We ran r2SCAN+D4 on YBiBr6 (C2/m) and found that its volume is 35.8 A^3/atom.